Compound & Case & Functional & Remark & Result \\
\hline
RuCp2 adsorbed on β-Si3N4(0001) with 6.0 Si-H and 6.0 NH per nm² & coverage 0.67 per nm², intact & r2SCAN+rVV10 & - & smallest interatomic distance between non-bonded adsorbate H and surface H atoms 2.01 Å; largest Ru-C bond length change upon adsorption 0.015 Å \\
SiH(NMe2)3 adsorbed on GaN(0001), with NH2 on three in four of the top Ga atoms and NH3 on the rest & 0.95 intact molecules per nm² & r2SCAN+rVV10 & the slab has an unscreened polarization field & smallest interatomic distance between non-bonded adsorbate H and surface H atoms 2.06 Å \\